Calculated properties

Compound; Space group; Theory; Remark; Result
Sn2Si3Ge5; C2; GFN1-xTB (tight binding); -; lowest Γ-point phonon frequency excluding acoustic modes (imaginary reported as negative) 56.22 cm^-1
ordered Sr0.5Ca0.5MnO3; No. 123; GGA-PBE; not the ground state; net magnetization 0.6 μB per atom